First-principles data

Formula  Case  Functional  Remark  Result
complex of one arsenic vacancy and 2 hydrogen atoms near the interface of Al2O3 on the cation-terminated In0.5Ga0.5As(001) surface  2.0 Å into the In0.5Ga0.5As from interface 1, the upper cation-terminated (001) face of In0.5Ga0.5As against Al2O3  r2SCAN  one site in one model; includes a wider rearrangement of the stack; not checked against measurements  −ΔE for the capture of 2 free H atoms, with q = +1 before and after capture 4.60 eV; −ΔE for the capture of 2 free H atoms, with q = 0 before and after capture 4.51 eV; −ΔE for the capture of 2 free H atoms, with q = -1 before and after capture 4.60 eV; E_bind (positive = bound) referenced to 2 H atoms in vacuum, E_F = E_V of In0.5Ga0.5As 4.60 eV; binding energy relative to 2 atomic H (positive if bound), Fermi level at the center of the In0.5Ga0.5As bandgap 4.60 eV; energy released on binding 2 free H atoms, E_F = E_CBM of In0.5Ga0.5As 4.60 eV
O vacancy decorated with 2 H atoms in the interfacial region of HfO2/SiO2 on Si0.75Ge0.25(001) strained to Si  1.3 Å into the amorphous SiO2 from interface 1, the upper (001) face of Si0.75Ge0.25 against SiO2  HSE06  one site in one model; not checked against measurements  −ΔE for the capture of 2 free H atoms, with q = +2 before and after capture 4.80 eV; −ΔE for the capture of 2 free H atoms, with q = 0 before and after capture 5.94 eV; E_bind (positive = bound) referenced to 2 H atoms in vacuum, E_F = E_V of Si0.75Ge0.25 5.94 eV; binding energy relative to 2 atomic H (positive if bound), Fermi level at the center of the Si0.75Ge0.25 bandgap 5.94 eV; energy released on binding 2 free H atoms, E_F = E_CBM of Si0.75Ge0.25 5.94 eV
V_O–2H complex near the Al2O3/GaN(0001) interface  2.7 Å into the amorphous Al2O3 from interface 1, the Ga face, (0001), of GaN against Al2O3  HSE06  one site in one model; the carrier is trapped on other atoms nearby; not checked against measurements  −ΔE for the capture of 2 free H atoms, with q = +1 before and after capture 3.21 eV
missing O atom with 2 H atoms added, near the boundary of amorphous ZrO2 on amorphous Al2O3  0.1 Å into the amorphous Al2O3 from interface 1  HSE06  one site in one model; a nearby site is lower; a lower state of another sort isn't counted; not checked against measurements  −ΔE for the capture of 2 free H atoms, with q = 0 before and after capture 6.13 eV